Calculated properties

* Pb₄SSe₃ (#12): MACE-MPA-0 (machine-learned potential) lowest zone-centre optic mode frequency (negative when imaginary) 31.79 1/cm
* Ca2CoOsO6 (I4/m): MACE-MPA-0 (machine-learned potential) lowest zone-centre optic mode frequency (negative when imaginary) -132.9 1/cm
* HfCoNiSi2 (Cccm): MACE-MPA-0 (machine-learned potential) lowest zone-centre optic mode frequency (negative when imaginary) 71.55 1/cm
* MoCr4Ga (F-43m): PBEsol lowest zone-centre optic mode frequency (negative when imaginary) 175.6 1/cm
* YGa₃ intermetallic (#221): r2SCAN lowest zone-centre optic mode frequency (negative when imaginary) 76.83 1/cm
* C₃₀H₃₂N₂O₂ (#2): r2SCAN+D3(BJ) lowest zone-centre optic mode frequency (negative when imaginary) 42.21 1/cm
* CuCo₂Ni intermetallic (#119): EAM (force field) lowest zone-centre optic mode frequency (negative when imaginary) 195.5 1/cm
* CdGa₂GeAs₄ (#121): PBEsol lowest zone-centre optic mode frequency (negative when imaginary) 55.29 1/cm
* scandium molybdenum nitride (Sc₃MoN₄) (#13): PET-OMat-S (machine-learned potential) lowest zone-centre optic mode frequency (negative when imaginary) 38.23 1/cm
* AcInOSe₂ (#129): PBEsol lowest zone-centre optic mode frequency (negative when imaginary) -58.91 1/cm
* Co5Al4 (I4/mmm): PET-OMat-S (machine-learned potential) lowest zone-centre optic mode frequency (negative when imaginary) 135.8 1/cm
* Ti2PtAl3 (R-3m): MACE-MPA-0 (machine-learned potential) lowest zone-centre optic mode frequency (negative when imaginary) 71.97 1/cm
* SrFeSn2Ge (I4mm): PBEsol lowest zone-centre optic mode frequency (negative when imaginary) 71.36 1/cm
* zinc tin mercury selenide (ZnSn₂HgSe₄) (#10): PET-OMat-S (machine-learned potential) lowest zone-centre optic mode frequency (negative when imaginary) -63.37 1/cm
* YTi₄Mn₅ intermetallic (#123): PET-OMat-S (machine-learned potential) lowest zone-centre optic mode frequency (negative when imaginary) 52.42 1/cm
* MoTa₂W₅ intermetallic (#6): EAM (force field) lowest zone-centre optic mode frequency (negative when imaginary) 105.8 1/cm
* Ru2NiSn (P4/mmm): r2SCAN lowest zone-centre optic mode frequency (negative when imaginary) 68.86 1/cm
* In3Al2PSb4 (Cm): PBEsol lowest zone-centre optic mode frequency (negative when imaginary) 35.10 1/cm
* lanthanum silver antimonide (LaAgSb) (#194): PET-OMat-S (machine-learned potential) lowest zone-centre optic mode frequency (negative when imaginary) 38.72 1/cm
* Fe3Co3Ni (I4mm): PBEsol lowest zone-centre optic mode frequency (negative when imaginary) 82.65 1/cm
* MnGe₄Se₅ (#79): r2SCAN (remark: not the ground state) lowest zone-centre optic mode frequency (negative when imaginary) 15.55 1/cm
* Zr6Ge2N (P-31m): HSE06 lowest zone-centre optic mode frequency (negative when imaginary) 58.09 1/cm
* TaPd₃ intermetallic (#59): HSE06 lowest zone-centre optic mode frequency (negative when imaginary) 92.35 1/cm
* KLiNb2O6 (Amm2): PBEsol lowest zone-centre optic mode frequency (negative when imaginary) -174.6 1/cm, average electronic part of the relative permittivity 5.251, n∞ (orientational average) 2.292